Simulation summary

IrNa2O6Ru (space group #12)
functional: r2SCAN+rVV10
magnetic moment: 0.00 Bohr magnetons per atom

Ag3Hf4 (space group #139)
functional: r²SCAN
magnetic moment: 0.00 Bohr magnetons per atom

AcIrSi3 (space group I4mm)
functional: r²SCAN
magnetic moment: 0.00 Bohr magnetons per atom

LiSc3Mg3Si2 (space group P-62m)
functional: PBE
magnetic moment: 0.00 Bohr magnetons per atom

Fe2Se4Si (space group #62)
functional: r2SCAN+rVV10
magnetic moment: 0.00 Bohr magnetons per atom

AuCaLiSn (space group #216)
functional: PBE
magnetic moment: 0.00 Bohr magnetons per atom

RbCuCl3 (space group Pbcn)
functional: PBE
magnetic moment: 0.00 Bohr magnetons per atom

Cs2O4Ru (space group #12)
functional: r2SCAN+rVV10
magnetic moment: 0.00 Bohr magnetons per atom

Br2Mn (space group #58)
functional: r2SCAN+rVV10
magnetic moment: 0.00 Bohr magnetons per atom

Li4Mn5O11 (space group #2)
functional: r2SCAN+U
magnetic moment: 0.05 Bohr magnetons per atom

Ag2GeK2Se4 (space group #15)
functional: r²SCAN
magnetic moment: 0.00 Bohr magnetons per atom

FeMn2O6 (space group #1)
functional: r2SCAN+U
remark: the magnetic order is undecided
magnetic moment: 0.00 Bohr magnetons per atom

F3LiNi (space group #62)
functional: LDA
magnetic moment: 0.00 Bohr magnetons per atom

BaP2S4Si3 (space group #1)
functional: r2SCAN+rVV10
magnetic moment: 0.00 Bohr magnetons per atom

HgS2Se (space group #15)
functional: r²SCAN
magnetic moment: 0.00 Bohr magnetons per atom

CrLiO8V6 (space group #10)
functional: r2SCAN+U
magnetic moment: 0.19 Bohr magnetons per atom